Simulation summary

Task: estimate the r2SCAN, of the electrons alone, at long wavelengths result for LuAlF6 in No. 201.
Answer: refractive index n 1.396 and optical anisotropy Δn 0.000

Q: What does HSE give for CaBePH in No. 129?
A: The calculated Eg (direct) is 1.83 eV, the density ρ is 2.40 g cm⁻³ and the energy above the convex hull of competing phases is 66 meV/atom.

Task: estimate the r2SCAN+rVV10 result for Li3MgCd2As3 in No. 119.
Answer: magnetization M 0.0 μB/atom

Task: estimate the r²SCAN result for Ti36Al20N21 in No. 164.
Answer: transport spin polarization (negative if minority spins dominate) 0.0 %, ωp (maximum over directions) 3.61 eV, resistivity–MFP product 22.9 10⁻¹⁶ Ω m², ρ × λ (best axis) 15.5 10⁻¹⁶ Ω m² and square root of the Fermi-surface average of v_F² 3.31 10⁵ m/s

Task: estimate the DD-RSH-CAM with spin-orbit coupling result for Ga2SnI4 in C2/m.
Answer: calculated DD-RSH-CAM minimum direct gap minus fundamental gap 0.10 eV

Task: estimate the r2SCAN+rVV10 result for Te6O11Cl2 in No. 63.
Answer: ΣI_IR/V (770–1250 cm⁻¹) 0.00 km/mol per Å³

Q: What does the Bethe-Salpeter equation (on r2SCAN's bands) give for vanadium antimonate (VSbO4) in No. 15 (gap: G0W0)?
A: The lowest singlet exciton binding energy from the Bethe–Salpeter equation is 0.365 eV, the first bright exciton energy above S1 is 0.000 meV, the energy difference ΔE between the first non-dark singlet state and the lowest singlet state is 0.000 meV, the total oscillator strength f_tot of the first bright exciton is 2.16 per nm³, the f_osc (first bright exciton, optimal polarization) is 6.5 per nm³ and the exciton singlet–triplet splitting is 130.0 meV.

Task: estimate the r2SCAN+rVV10 result for Ti2Au3Cd2 in I4/mmm.
Answer: ωp (maximum over directions) 5.19 eV and plasma frequency spread Δωp (max − min) 2.00 eV

Task: estimate the r²SCAN result for LiPHF5 in No. 2.
Answer: E_f -2.5 eV/atom

Task: estimate the r²SCAN result for PtCu4Al2 in No. 166.
Answer: flat-surface solar absorptance 25 %, Q_LSP (−ε′/ε″) at 800 nm 3.83, R(800 nm) 90 %, visible light transmittance of a film 10 nm thick 55 %, polarised reflectance contrast ΔR at 800 nm 5 points and second-highest principal plasma energy divided by the highest 1

Task: estimate the r²SCAN result for TlAgSe in No. 62.
Answer: high-frequency dielectric constant 13.58

Task: estimate the phonons alone in r2SCAN, at 300 K result for YbRhIn5 in No. 123.
Answer: electron λ_mfp (300 K, r2SCAN) 13.9 nm

Q: What does HSE give for anatase TiO2 in I41/amd?
A: The calculated Eg (direct) is 3.99 eV.
In the lab, it shows a smallest direct gap of 3.5 eV (anatase).

Q: What does r²SCAN give for lithium orthothiostannate (Li4SnS4) in No. 62?
A: The volume is 20 Å^3/atom.

Q: What does r²SCAN give for CsNbWN4 in No. 173?
A: The density ρ is 5.15 g cm⁻³, the energy above the convex hull of competing phases is -21 meV/atom and the atomisation energy per atom is 5.70 eV/atom.

Q: What does r²SCAN give for Na3Cu3OTe2 in No. 157 (remark: without LO-TO splitting)?
A: The highest optical phonon frequency at Γ is 410 cm^-1.